First-principles data

M'-YTaO4 (P2/c), W substituting for Ta, 1 in 4 by DFT (PBE) (remark: doubtful: it includes the strain energy of another functional's geometry) => substitution energy 3.6 eV
HfWCGe (#160), O_C, site fraction 1/7 by DFT (PBEsol) => substitution energy -1.0 eV
ordered Zn2Sn0.5Si0.5O4 (#216), P_O (1-fold site), site fraction 1/32 by r2SCAN+rVV10 (remark: doubtful: it includes the strain energy of another functional's geometry) => substitution energy 6.0 eV
TiTaAl4 (Amm2), Nb substituting for Ta, 1 in 6 by DFT (r2SCAN) (remark: doubtful: it includes the strain energy of another functional's geometry) => substitution energy -0.4 eV